Computed values

When HfCoSi (100) (#139) (t_film = 7.4 Å) is calculated with r2SCAN+rVV10, the WF is 4.31 eV. We ran r2SCAN meta-GGA on a (110)-oriented film of Sn3AsTe2 (~12 Å thick, indexed on the ordered crystal's axes, outermost Sn replaced by Pb) and found that its WF is 4.29 eV. When the (100) surface of CaIrNiP2 (I-4m2) (3.9 Å film) is calculated with r2SCAN meta-GGA, the WF is 3.85 eV. We ran DFT (PBEsol) on TaMoN2 (11-20) (#164) (t_film = 5.7 Å) and found that its WF is 3.80 eV.